Computed values

Calculations on trigonal AlN3ScY (P3m1, no. 156) ((10-10) biaxial strain, ε = -0.8%) with PET-MAD-S 1.6 (machine-learned potential) yield a strain energy per atom of 1.692 meV/atom and a mean in-plane stress σ∥ (positive = tensile) of -3.124 GPa.
With DFT-PBE, we obtain for beta-N4Sn3 (+0.75% [11-20] uniaxial strain) a strain energy per atom of 0.217 meV/atom and a uniaxial stress σ (positive in tension) of 0.603 GPa.
Calculations on rhombohedral As2In5P3 (R3m, no. 160) (+1.5% [0001] uniaxial strain) with PBEsol+D3 yield a strain energy per atom of 1.831 meV/atom and a uniaxial stress σ (positive in tension) of 1.477 GPa.
With CHGNet 0.3.0 (machine-learned potential), we obtain for monoclinic C2O6Sn (C2, no. 5) (under +1.5% shear between [001] and [010]) a strain energy per atom of 0.265 meV/atom and a τ_shear of 0.522 GPa.
With EAM (force field), we obtain for CoNiCu (P3m1) (-1.6% uniaxial strain along [11-20]) a strain energy per atom of 1.895 meV/atom and a uniaxial stress σ (positive in tension) of -3.486 GPa.
With MACE-MPA-0 (machine-learned potential), we obtain for orthorhombic CoNi2Pd3 (Amm2, no. 38) (+3% biaxial strain parallel to (001), zero out-of-plane strain) a strain energy per atom of 25.23 meV/atom and a mean in-plane stress σ∥ (positive = tensile) of 9.207 GPa.
Calculations on monoclinic GeO8Ti3 (Pm, no. 6) (-1% [010] uniaxial strain) with PET-OMAD-S (machine-learned potential) yield a strain energy per atom of 0.617 meV/atom and a uniaxial stress σ (positive in tension) of -1.093 GPa.
With vdW-DF-C09, we obtain for zinc-blende CdSe (F-43m, no. 216) (+1.5% [001] uniaxial strain) a strain energy per atom of 0.436 meV/atom and a uniaxial stress σ (positive in tension) of 0.329 GPa.
With DFT-PBE, we obtain for tetragonal CdS3Zn2 (I-4m2, no. 119) ((001) biaxial strain, ε = +1%) a strain energy per atom of 0.970 meV/atom and a mean in-plane stress σ∥ (positive = tensile) of 0.709 GPa.
Calculations on monoclinic CHf2N (C2/m, no. 12) (-2% [100] uniaxial strain) with PET-OMat-S (machine-learned potential) yield a strain energy per atom of 5.817 meV/atom and a uniaxial stress σ (positive in tension) of -7.728 GPa.
Calculations on wurtzite BeTe ((0001) biaxial strain, ε = -0.75%) with RPBE yield a strain energy per atom of 1.330 meV/atom and a mean in-plane stress σ∥ (positive = tensile) of -1.031 GPa.
Calculations on SnPt2S3Se3 (P3m1) (+0.75% uniaxial strain along [11-20]) with rev-vdW-DF2 yield a strain energy per atom of 0.457 meV/atom and a uniaxial stress σ (positive in tension) of 0.942 GPa.
With DFT-PBE, we obtain for tetragonal PbSeSnTe (P4/mmm, no. 123) (under uniaxial strain of +3% in the [001] direction, other dimensions fixed) a strain energy per atom of 8.873 meV/atom and a uniaxial stress σ (positive in tension) of 2.804 GPa.
With SevenNet-l3i5 (machine-learned potential), we obtain for FePd2Pt (Pmmm) (+1.6% uniaxial strain along [010], other dimensions held) a strain energy per atom of 2.693 meV/atom and a uniaxial stress σ (positive in tension) of 3.674 GPa.
With DFT-PBE, we obtain for rhombohedral LiNaNb2O6 (R3, no. 146) ((11-20) biaxial strain, ε = +0.8%) a strain energy per atom of 0.726 meV/atom and a mean in-plane stress σ∥ (positive = tensile) of 1.345 GPa.
With r²SCAN+D3(BJ), we obtain for Ca2H2ClBr (P4mm) (-3% biaxial strain in the (001) plane) a strain energy per atom of 7.674 meV/atom and a mean in-plane stress σ∥ (positive = tensile) of -2.330 GPa.